Calculated properties

Crystal  Symmetry  Case  Theory  Remark  ΔE vs. competing-phase mixture (BEEF-vdW) [meV/atom]
tetragonal Tb<sub>5</sub>Ni<sub>2</sub>Sb  I4/mcm  compare: mixture  BEEF-vdW against the same mixture  -  2
hexagonal HoThAl<sub>4</sub>  P6/mmm  compare: mixture  BEEF-vdW against the same mixture  -  14
cubic Pr<sub>3</sub>Pd<sub>6</sub>Ga<sub>2</sub>  Im-3m  compare: mixture  BEEF-vdW against the same mixture  -  34
cubic Au<sub>3</sub>VTe<sub>4</sub>  P-43m  compare: mixture  BEEF-vdW against the same mixture  -  28
orthorhombic IrPtSi  Pnma  compare: mixture  BEEF-vdW against the same mixture  -  -59
ScHf10N12  R3m  compare: mixture  BEEF-vdW against the same mixture  -  73
LaIr2B2C  I4/mmm  compare: mixture  BEEF-vdW against the same mixture  -  44
tetragonal Cs<sub>2</sub>PdCl<sub>4</sub>  I4/mmm  compare: mixture  BEEF-vdW against the same mixture  relaxed again to a volume 12% larger than its try's  -70
hexagonal BaLaCu<sub>4</sub>  P6/mmm  compare: mixture  BEEF-vdW against the same mixture  -  -46